* LiNiO$_2$ (C2/m), under biaxial strain of +4.5% in the (100) plane: r²SCAN density of states within about 0.2 eV of the Fermi energy 0.500 states/eV per atom, mean magnitude of the group velocity on the Fermi surface 1.836 10⁵ m/s, spin polarization P close to the Fermi level 100 %, maximum atom-resolved spin moment 0.945 μB
* Pd$_4$Bi$_3$Sb (P$\bar{6}$m2): r²SCAN density of states within about 0.2 eV of the Fermi energy 0.461 states/eV per atom
* HfNbN$_2$ (P4/mmm): rev-vdW-DF2 density of states within about 0.2 eV of the Fermi energy 0.417 states/eV per atom, mean magnitude of the group velocity on the Fermi surface 8.784 10⁵ m/s
* VFe (Pm-3m): SCAN (remark: doubtful) density of states within about 0.2 eV of the Fermi energy 0.819 states/eV per atom, mean magnitude of the group velocity on the Fermi surface 4.004 10⁵ m/s, spin polarization P close to the Fermi level 8.99 %, maximum atom-resolved spin moment 2.410 μB; vs lab value: ordered moment 1.14 μB (CsCl type, ordered, for Fe, approximate, derived from sublattice moments of 80% ordered sample)
* Cu$_3$Zn$_2$Al$_5$ (Cm), ε = +2.4% along [001], all other strain components zero: PBEsol+D3(BJ) density of states within about 0.2 eV of the Fermi energy 0.288 states/eV per atom
* W4Nb (I4/mmm): PBEsol density of states within about 0.2 eV of the Fermi energy 0.350 states/eV per atom
* Co$_5$AgSn$_2$ (Amm2), at 5 gigapascals: PBEsol density of states within about 0.2 eV of the Fermi energy 1.358 states/eV per atom, spin polarization P close to the Fermi level -62.10 %, maximum atom-resolved spin moment 1.285 μB
* ZrWN$_2$ (R$\bar{3}$m): r²SCAN density of states within about 0.2 eV of the Fermi energy 0.444 states/eV per atom, mean magnitude of the group velocity on the Fermi surface 6.208 10⁵ m/s
* LaB$_6$ (Pm$\bar{3}$m), +1.5% uniaxial deformation along [001]: PBEsol+D3(BJ) density of states within about 0.2 eV of the Fermi energy 0.126 states/eV per atom, strain energy 3.353 meV per atom, applied uniaxial stress (σ > 0 for tension) 7.293 GPa
* MoVSi (F$\bar{4}$3m): PBEsol density of states within about 0.2 eV of the Fermi energy 1.150 states/eV per atom, mean magnitude of the group velocity on the Fermi surface 3.198 10⁵ m/s, c$_{11}$ 153.9 GPa, c$_{12}$ 168.7 GPa, c$_{44}$ 30.35 GPa
* PdAuPb4 (I422), +1.2% biaxial strain in the (001) plane: PBE density of states within about 0.2 eV of the Fermi energy 0.470 states/eV per atom, average in-plane stress (σ$_{xx}$ + σ$_{yy}$)/2 (tensile > 0) 0.810 GPa
* NbMoS$_2$Se$_2$, nanosheet: revPBE density of states within about 0.2 eV of the Fermi energy 0.539 states/eV per atom
* ScBP2 (P-3m1), -0.75% uniaxial strain along [0001]: r²SCAN density of states within about 0.2 eV of the Fermi energy 0.426 states/eV per atom
* rutile VO$_2$ (P4$_2$/mnm): revPBE density of states within about 0.2 eV of the Fermi energy 0.507 states/eV per atom, spin polarization P close to the Fermi level 98.53 %, maximum atom-resolved spin moment 0.954 μB
* TiN (P$\bar{6}$m2): PBEsol density of states within about 0.2 eV of the Fermi energy 0.682 states/eV per atom, mean magnitude of the group velocity on the Fermi surface 2.758 10⁵ m/s, spin polarization P close to the Fermi level 28.63 %, G$_{VRH}$ 168.4 GPa, Hill Young's modulus E$_H$ 419.2 GPa, maximum atom-resolved spin moment 0.343 μB; vs lab value: TiN (Fm-3m): shear modulus 176.2 GPa, Young's modulus 350 GPa
* Pd$_2$Ni$_2$SnSi$_3$ (Pm): PBE density of states within about 0.2 eV of the Fermi energy 0.300 states/eV per atom
* Li2VGaO4 (P2/m), on the lattice of Li2VAlO4: PBE density of states within about 0.2 eV of the Fermi energy 0.316 states/eV per atom, spin polarization P close to the Fermi level 99.98 %, maximum atom-resolved spin moment 1.791 μB
* VSn$_2$S$_6$ (P$\bar{3}$m1), at 2 gigapascals: r²SCAN (remark: doubtful: the average over energy may be far from the value at the Fermi level itself, and can even change the other way) density of states within about 0.2 eV of the Fermi energy 0.276 states/eV per atom
* ZrTiN2 (R-3m): PBE density of states within about 0.2 eV of the Fermi energy 0.409 states/eV per atom, mean magnitude of the group velocity on the Fermi surface 6.647 10⁵ m/s
* C54 TiSi$_2$, under biaxial strain of -1% in the (001) plane: WC density of states within about 0.2 eV of the Fermi energy 0.372 states/eV per atom
* VPt$_2$Se$_4$Te$_2$ (P$\bar{3}$m1), at 6 gigapascals: MS2 density of states within about 0.2 eV of the Fermi energy 0.308 states/eV per atom, spin polarization P close to the Fermi level 44.74 %, maximum atom-resolved spin moment 1.748 μB
* V2MoReS8, sheet, +4.5% uniaxial strain in its plane, at right angles to a shortest lattice vector: r²SCAN density of states within about 0.2 eV of the Fermi energy 0.313 states/eV per atom
* BeCdNF (P3m1), at 5 GPa: r²SCAN density of states within about 0.2 eV of the Fermi energy 0.166 states/eV per atom, mean magnitude of the group velocity on the Fermi surface 1.928 10⁵ m/s
* SnNbS$_2$Se$_2$ (P3m1): LDA (VWN) density of states within about 0.2 eV of the Fermi energy 0.522 states/eV per atom